DFT results

freestanding (001)-oriented ZrO₂ thin film 6 cation layers thick, cut from the ferroelectric orthorhombic Pca2_1 phase, polar axis along c, 1×2 supercell (53 Å²) with 2 OH⁻ adsorbed on the positive surface and 2 H⁺ on the negative surface, 2 Dy substituting for Zr and 1 oxygen vacancy, dopants in the outermost cation layer of the negative polar surface by r2SCAN+rVV10 (remark: not checked against measurements; sensitive to the arrangement of H; the k-mesh can miss a band edge; 4f levels left out) => ionization energy at the positive polar face 6.65 eV, ionization energy of the negative polar surface 5.90 eV, EA of the positively polarized surface 2.67 eV, depth of the conduction band minimum below the vacuum level of the negative polar face 1.92 eV, theoretical energy gap (counting any surface states) 3.98 eV
I/TiN(100) with 2.8 I atoms nm⁻² adsorbed on the originally clean surface, reaction HI(g) → I(surface) + 1/2 H2(g), 0.71 nm² surface cell by r2SCAN+rVV10 (remark: not checked against measurements) => average reaction energy from zero to this coverage -1.91 eV
ordered In₀.₂₅Al₀.₇₅As [P4̄3m], gallium substituting for indium (Ga(In)), chemically ordered alloy by HSE06 => nearest-neighbour distance d_NN of Ga (neighbour: As), charge 0 2.47 Å, gallium displacement from the lattice site in the 0 charge state 0.00 Å
non-crystalline In–Ga–Zn oxide with [In]:[Ga]:[Zn] = 2:3:1, Ga atom (bonded to 4 O at 1.80 to 1.98 Å), melt-quench model no. 6, without defects by r2SCAN with semicore states (remark: such values missed their lab check; a learned potential made the glass) => ⁷¹Ga C_Q 26.9 MHz
bare, unpassivated (110) GaAs, Si atom (in Cl3Si; bonded to 3 Cl, and to As of the surface) of the adsorbed product of the step Si2Cl6 → SiCl3* + SiCl3* (SiCl3 = trichlorosilyl), adsorption density 0.74 nm⁻² by HSE06 ΔSCF on r2SCAN+rVV10 geometries (remark: not checked against measurements; the product may have lower forms) => ΔE_B(Si 2p3/2) relative to Si coordinated by 3 Cl and one Si in Si₂Cl₆ gas -1.39 eV
aqueous cleavage of the Si-B bond of SiH2(OH)-BH3⁻ (a cluster model of boron-doped silicon) by HF with H3O⁺, 3 additional explicit water molecules, 1 M preassociated etchant, direct pathway without adduct formation by PBE0-D3(BJ)/SMD//B3LYP-D4 (remark: this method missed its lab check) => G(reactant complex) − G(separated reactants) at 25 °C 3.4 kJ/mol, Gibbs free energy change from the isolated reactants to the first transition state, which involves hydrogen transfer, at 25 °C 57.5 kJ/mol, Gibbs energy of the uncleaved intermediate referenced to infinitely separated reactants at 25 °C -10.0 kJ/mol, Gibbs energy of the second transition state relative to the separated reactants (Si-F forms, Si-B breaks and 2 H transfers, 25 °C) 5.6 kJ/mol, free energy of the product complex with respect to the isolated reactants at 25 °C -87.9 kJ/mol
O-vacancy defect near the interface of an amorphous La₂O₃ film on amorphous HfO₂, a-HfO₂ side, 4.3 Å from interface 1, site with 3 Hf nearest neighbors by HSE06 (remark: one site in one model; shallow levels aren't counted; a nearby site is lower; a lower state of another sort isn't counted; includes a wider rearrangement of the stack; a lower structure may be missing) => lowest-formation-energy charge state with the Fermi level at the valence band edge of amorphous La₂O₃ 2 e, stable charge state with the Fermi level at the conduction band minimum of a-La₂O₃ 0.00 e
Ge(110), with one H on each top Ge atom, etch step F2(g) → F (on the site's neighbour Ge) + F (on the site's own Ge), with the surface's Ge-Ge (the named bond) parted (the first reaction of F2 near the Ge-Ge chain bond of (*Ge)(*GeH)2GeF), 1.36 nm² cell by r2SCAN+rVV10 => zero-point energy correction to the reaction energy relative to the separated reactants 0.07 eV
AuAl₂ [Fm3̄m], copper substituting for aluminum (Cu(Al)) by optB86b-vdW on r2SCAN geometries (remark: not checked against measurements) => heat of solution of copper (references: bulk Cu and bulk Al) 0.90 eV
elementary step CH₃CCH₃* → CH₃CCH₂* + H* on the Al/Cu-terminated η2-CuAl(001) surface, with cell axes ordered b < c < a by r2SCAN+rVV10//rev-vdW-DF2 (remark: not checked against measurements) => ΔE_r (each adsorbed species calculated separately) 0.13 eV
ZrB₂ [P6/mmm], vacancy-assisted germanium migration, substitutional on the Zr site, paired with V_Zr by RPBE on r2SCAN geometries (remark: the same calculation in r2SCAN missed its lab check; may not be converged with the cell's size) => activation energy of diffusion at a fixed vacancy concentration 3.73 eV
bilayer of GaSe-type Ga2SSe (S-Ga-Ga-Se from the bottom) in AbbA CbbC stacking, stacking sequence read from the bottom up, capital letters denote anions by rev-vdW-DF2 (remark: not checked against measurements) => electrostatic potential difference (vacuum above minus vacuum below) 491.6 mV, interlayer shear phonon frequency with the layers treated as rigid 14.9 cm^-1, interlayer breathing frequency ω_LB in the rigid-layer model 26.1 cm^-1
rearranged form of fluorinated wurtzite ZnO(10-10), with F, recoil ejection of F from the surface, single trajectory, F bonded to 3 Zn atoms of the slab and 1.93 Å lower than the highest atom, given 7.238 eV of kinetic energy along the outward normal, 1.34 nm² supercell, T = 0 K by r2SCAN molecular dynamics => magnetization integrated over the atomic spheres of the F at 64.09 fs 0.52 μB, magnetization integrated over the atomic spheres of the F at 81.53 fs 0.59 μB
non-crystalline In–Ga–Zn oxide with [In]:[Ga]:[Zn] = 1:2:1, O atom (bonded to 1 In, 1 Ga and 1 Zn; 3.74 Å from the defect) at interstitial H (charge +1; as a hydroxyl; nearest metals Ga at 2.4 Å, Zn at 2.6 Å, Ga at 2.7 Å, Ga at 3.3 Å and In at 3.4 Å) by r2SCAN (remark: not checked against measurements; a learned potential made the glass; without the cell's charged background, about 0.2 eV higher per unit of positive charge; with the core hole its sign may differ) => initial-state oxygen 1s core-electron binding energy minus its mean value in the film without defects -0.17 eV, initial-state ΔBE(O 1s) vs. the same atom without the defect 0.01 eV
YF₃(010), reaction Y(HCOO)3* → Y vacancy + Y(HCOO)3(g) at a top Y atom (originally bonded to 8 F), 1.66 nm² surface cell by RPBE//r2SCAN+rVV10 (remark: not checked against measurements; a state may be metastable) => energy cost of releasing the etch product from the surface into the gas phase 2.21 eV
cleavage of the Ge–Ge bond in the Ge cluster model GeH₂(GeH₃)-GeH₃ by aqueous HF₂⁻, 1 M etchant, +4 explicit H2O, direct reaction, no adduct formed by ωB97M-V/SMD//B3LYP-D4 (remark: this method missed its lab check; a structure keeps a stray imaginary mode) => E_el(product complex) − E_el(separated reactants) -13.8 kJ/mol